HoYO2(O2) in Cm
functional: DFT (r2SCAN)
energy of formation: -3.26 eV/atom

Fr2ZrO3 in Cmce
functional: DFT (PBEsol)
energy of formation: -2.36 eV/atom

ScOI in C2/m
functional: r²SCAN+rVV10
energy of formation: -2.84 eV/atom

LiAgTe6 in P1
functional: r²SCAN+rVV10
energy of formation: -0.17 eV/atom

Bi2S3 in P63mc
functional: r²SCAN+rVV10
energy of formation: -0.42 eV/atom
lab value: Bi2S3 (Pnma): formation enthalpy -143.03 kJ/mol, or -0.29648 eV/atom (298.15 K)

Cu2CdWO6 in Pbca
functional: r²SCAN+U
energy of formation: -1.47 eV/atom

YMo2SiC in Cmcm
functional: DFT (r2SCAN)
energy of formation: -0.49 eV/atom

AlTe in R-3m
functional: r²SCAN+rVV10
energy of formation: -0.43 eV/atom

KRh2As2 in I4/mmm
functional: DFT (r2SCAN)
energy of formation: -0.71 eV/atom

VS in Pnma, no spin
functional: DFT (r2SCAN)
energy of formation: -1.04 eV/atom
lab value: VS (B8, P63/mmc): formation enthalpy -188 kJ/mol (298 K)

Fe3Ge2O8 in Cmce
functional: r²SCAN+U
energy of formation: -1.74 eV/atom

PbTiO3 in R-3
functional: r²SCANh
energy of formation: -2.54 eV/atom
lab value: PbTiO3 (macedonite, P4mm): formation enthalpy -1198.7 kJ/mol (298.15 K)

ordered Mg0.2Zn0.8S in I-4
functional: DFT (r2SCAN)
energy of formation: -1.11 eV/atom

BiSbS3 in R3m
functional: r²SCAN+rVV10
energy of formation: -0.33 eV/atom

CsBa2Pd2Si15 in I-4m2
functional: DFT (r2SCAN)
energy of formation: -0.21 eV/atom

CaNi2CuZn2 in Cmmm
functional: DFT (r2SCAN)
energy of formation: -0.24 eV/atom

Ag2Pd3O9 in Immm
functional: DFT (r2SCAN)
energy of formation: -0.20 eV/atom

delta-LiAlO2
functional: DFT (r2SCAN)
energy of formation: -2.94 eV/atom
lab value: LiAlO2 (phase not stated): formation enthalpy -284.5 kcal/mol

Cs2RbAsTe3 in C2/c
functional: r²SCAN+rVV10
energy of formation: -0.92 eV/atom

Hf3TaBe4Ge4 in P-6m2
functional: DFT (r2SCAN)
energy of formation: -0.45 eV/atom

LiZrSe2 in I41/amd
functional: DFT (r2SCAN)
energy of formation: -1.50 eV/atom

Li3Mn4CoNi4Si4 in P-43m
functional: DFT (r2SCAN)
energy of formation: -0.40 eV/atom

Nb3In in P4/mmm
functional: DFT (r2SCAN)
energy of formation: -0.09 eV/atom

Th(TeO3)2 in P21/c
functional: r²SCAN+rVV10
energy of formation: -2.13 eV/atom

CuGa in R3
functional: DFT (r2SCAN)
energy of formation: -0.03 eV/atom

fcc Fe23B6
functional: DFT (r2SCAN)
energy of formation: -0.12 eV/atom

Rb12WO6 in R-3
functional: DFT (r2SCAN)
energy of formation: -1.21 eV/atom

CuTeSeBr in P21/c
functional: r²SCAN+rVV10
energy of formation: -0.26 eV/atom

Ta4ReSi3 in I4/mcm
functional: DFT (PBEsol)
energy of formation: -0.60 eV/atom

ordered Ba0.5Sr0.5Cu2O4 in Cmmm
functional: hybrid DFT (HSE06)
energy of formation: -1.23 eV/atom

Hf3Sn in P63/mmc
functional: DFT (r2SCAN)
energy of formation: -0.25 eV/atom

SiB4As3 in P-43m
functional: r²SCAN+rVV10
energy of formation: 0.01 eV/atom